Compound; Symmetry; System; Theory; Result
CrZrN2; #62; u: 5.7, j: 0.53, double counting: following, bands: pbesol, kelvin: 600; PBEsol+DMFT at 600 K with U = 5.7 eV and J = 0.53 eV, paramagnetic; "paramagnetic DMFT band gap 0.0 eV; mass enhancement m*/m from DFT+DMFT 1.68; DMFT-calculated electronic heat capacity coefficient per f.u. 7.5 mJ/(mol K²); largest long-time local moment (z component, paramagnetic DMFT) 0.71 μB; largest DMFT instantaneous local moment m_inst along the spin quantisation axis 2.00 μB"
NiPdSi; #189; -; PBEsol+DMFT at 600 K with a fixed double counting, paramagnetic; "paramagnetic DMFT band gap 0.0 eV; mass enhancement m*/m from DFT+DMFT 1.09; DMFT-calculated electronic heat capacity coefficient per f.u. 1.9 mJ/(mol K²); largest DMFT instantaneous local moment m_inst along the spin quantisation axis 0.94 μB; largest long-time local moment (z component, paramagnetic DMFT) 0.00 μB"
CaNi2P4; Fddd; -; PBEsol+DMFT at 600 K with a fixed double counting, paramagnetic; "paramagnetic DMFT band gap 0.0 eV; mass enhancement m*/m from DFT+DMFT 1.16; DMFT-calculated electronic heat capacity coefficient per f.u. 6.6 mJ/(mol K²); largest DMFT instantaneous local moment m_inst along the spin quantisation axis 0.97 μB; largest long-time local moment (z component, paramagnetic DMFT) 0.06 μB"
MnGaAl; Amm2; -; PBEsol+DMFT at 600 K with a fixed double counting, paramagnetic; "paramagnetic DMFT band gap 0.0 eV; mass enhancement m*/m from DFT+DMFT 3.19; DMFT-calculated electronic heat capacity coefficient per f.u. 28.0 mJ/(mol K²); largest DMFT instantaneous local moment m_inst along the spin quantisation axis 2.36 μB; largest long-time local moment (z component, paramagnetic DMFT) 1.44 μB"
Co5Ir3; C2/c; -; PBEsol+DMFT at 600 K with a fixed double counting, paramagnetic; "paramagnetic DMFT band gap 0.0 eV; mass enhancement m*/m from DFT+DMFT 1.78; DMFT-calculated electronic heat capacity coefficient per f.u. 72.0 mJ/(mol K²); largest DMFT instantaneous local moment m_inst along the spin quantisation axis 1.62 μB; largest long-time local moment (z component, paramagnetic DMFT) 0.69 μB"
L12 CoNi3; #221; double counting: fixed, bands: r2scan, kelvin: 600; r²SCAN+DMFT at 600 K with a fixed double counting, paramagnetic; "paramagnetic DMFT band gap 0.0 eV; largest long-time local moment (z component, paramagnetic DMFT) 0.97 μB"
Mn3SnC; #221; -; r²SCAN+DMFT at 600 K with a fixed double counting, paramagnetic; "paramagnetic DMFT band gap 0.0 eV; largest DMFT instantaneous local moment m_inst along the spin quantisation axis 2.90 μB; largest long-time local moment (z component, paramagnetic DMFT) 2.35 μB"
Co3In2Ge2; #71; -; PBEsol+DMFT at 600 K with a fixed double counting, paramagnetic; "paramagnetic DMFT band gap 0.0 eV; mass enhancement m*/m from DFT+DMFT 1.54; DMFT-calculated electronic heat capacity coefficient per f.u. 18.6 mJ/(mol K²); DMFT instantaneous local magnetic moment 1.389 μB; DMFT persistent local moment 0.27 μB"
TiFe6Ge6; #191; -; r²SCAN+DMFT at 600 K with a fixed double counting, paramagnetic; "paramagnetic DMFT band gap 0.0 eV; largest DMFT instantaneous local moment m_inst along the spin quantisation axis 2.00 μB; largest long-time local moment (z component, paramagnetic DMFT) 1.12 μB"
NaMn3Te6; #164; -; r²SCAN+DMFT at 600 K with a fixed double counting, paramagnetic; "paramagnetic DMFT band gap 0.0 eV; largest DMFT instantaneous local moment m_inst along the spin quantisation axis 3.70 μB; DMFT persistent local moment 3.52 μB"
Y3CoAl3; #12; -; PBEsol+DMFT at 600 K with a fixed double counting, paramagnetic; "paramagnetic DMFT band gap 0.0 eV; mass enhancement m*/m from DFT+DMFT 1.08; DMFT-calculated electronic heat capacity coefficient per f.u. 14.8 mJ/(mol K²); DMFT instantaneous local magnetic moment 1.425 μB; DMFT persistent local moment 0.17 μB"
Co8N; #225; -; r²SCAN+DMFT at 600 K with a fixed double counting, paramagnetic; "paramagnetic DMFT band gap 0.0 eV; largest DMFT instantaneous local moment m_inst along the spin quantisation axis 1.64 μB; largest long-time local moment (z component, paramagnetic DMFT) 0.90 μB"
FeCo3B4; Pm; -; PBEsol+DMFT at 600 K with a fixed double counting, paramagnetic; "paramagnetic DMFT band gap 0.0 eV; mass enhancement m*/m from DFT+DMFT 1.74; DMFT-calculated electronic heat capacity coefficient per f.u. 30.3 mJ/(mol K²); largest DMFT instantaneous local moment m_inst along the spin quantisation axis 1.81 μB; largest long-time local moment (z component, paramagnetic DMFT) 0.66 μB"
ScCoSn; #62; -; r²SCAN+DMFT at 600 K with a fixed double counting, paramagnetic; "paramagnetic DMFT band gap 0.0 eV; mass enhancement m*/m from DFT+DMFT 1.42; DMFT-calculated electronic heat capacity coefficient per f.u. 4.8 mJ/(mol K²); largest DMFT instantaneous local moment m_inst along the spin quantisation axis 1.43 μB; largest long-time local moment (z component, paramagnetic DMFT) 0.26 μB"
gamma′-Fe3NiN; -; -; r²SCAN+DMFT at 600 K with a fixed double counting, paramagnetic; "paramagnetic DMFT band gap 0.0 eV; largest DMFT instantaneous local moment m_inst along the spin quantisation axis 2.21 μB"
CaTi2O4; #63; -; PBEsol+DMFT at 600 K with a fixed double counting, paramagnetic; "paramagnetic DMFT band gap 0.0 eV; mass enhancement m*/m from DFT+DMFT 1.46; DMFT-calculated electronic heat capacity coefficient per f.u. 10.1 mJ/(mol K²); DMFT instantaneous local magnetic moment 1.356 μB; DMFT persistent local moment 0.22 μB"
Ni6InPb; P4/mmm; -; r²SCAN+DMFT at 600 K with a fixed double counting, paramagnetic; "paramagnetic DMFT band gap 0.0 eV; largest DMFT instantaneous local moment m_inst along the spin quantisation axis 0.99 μB; largest long-time local moment (z component, paramagnetic DMFT) 0.20 μB"
L12 FePt3; -; -; r²SCAN+DMFT at 600 K with a fixed double counting, paramagnetic; "paramagnetic DMFT band gap 0.0 eV; DMFT instantaneous local magnetic moment 3.018 μB; DMFT persistent local moment 2.86 μB"
Ba2Ru3O10; #12; double counting: following, bands: r2scan, kelvin: 600; r²SCAN+DMFT at 600 K, paramagnetic; "paramagnetic DMFT band gap 0.0 eV; largest long-time local moment (z component, paramagnetic DMFT) 1.89 μB; largest DMFT instantaneous local moment m_inst along the spin quantisation axis 2.36 μB"
Fe2Pt3; #43; -; r²SCAN+DMFT at 600 K with a fixed double counting, paramagnetic; "paramagnetic DMFT band gap 0.0 eV; largest DMFT instantaneous local moment m_inst along the spin quantisation axis 2.91 μB; largest long-time local moment (z component, paramagnetic DMFT) 2.72 μB"
VFeCo4Ga2; #166; -; r²SCAN+DMFT at 600 K with a fixed double counting, paramagnetic; "paramagnetic DMFT band gap 0.0 eV; DMFT instantaneous local magnetic moment 2.789 μB; DMFT persistent local moment 2.59 μB"
Ti3Ni4As4; Pm; -; r²SCAN+DMFT at 600 K with a fixed double counting, paramagnetic; "paramagnetic DMFT band gap 0.0 eV; mass enhancement m*/m from DFT+DMFT 1.22; largest DMFT instantaneous local moment m_inst along the spin quantisation axis 1.58 μB; largest long-time local moment (z component, paramagnetic DMFT) 0.09 μB"
Lu3Fe2Si3; #63; -; PBEsol+DMFT at 600 K with a fixed double counting, paramagnetic; "paramagnetic DMFT band gap 0.0 eV; mass enhancement m*/m from DFT+DMFT 1.38; DMFT-calculated electronic heat capacity coefficient per f.u. 12.2 mJ/(mol K²); largest DMFT instantaneous local moment m_inst along the spin quantisation axis 1.85 μB; DMFT persistent local moment 0.45 μB"
YMoO3; Pnma; u: 3.5, double counting: following, bands: r2scan, kelvin: 600; r²SCAN+DMFT at 600 K with U = 3.5 eV, paramagnetic; "paramagnetic DMFT band gap 1.3 eV; largest long-time local moment (z component, paramagnetic DMFT) 2.65 μB; largest DMFT instantaneous local moment m_inst along the spin quantisation axis 2.84 μB"